Calculated properties

MnCu4S5 (I-4) / BEEF-vdW / ΔHf: -0.36 eV per atom
C5Cl8F4N2O (#15) / r2SCAN+rVV10 / ΔHf: -0.20 eV per atom
In7Bi2 (#162) / PBEsol / ΔHf: 0.03 eV per atom
Ir4CuAl3 (#47) / r2SCAN / ΔHf: -0.77 eV per atom
Sc2PtGa (#123) / WC / ΔHf: -0.98 eV per atom
β-Mg2P2O7 (C2/m) / PBEsol / ΔHf: -2.65 eV per atom
C14H4Te12 (#2) / MACE-MPA-0 (machine-learned potential) (remark: doubtful: it includes the strain energy of another functional's geometry) / ΔHf: 0.64 eV per atom
Au5Cd4 (#139) / PBEsol / ΔHf: -0.12 eV per atom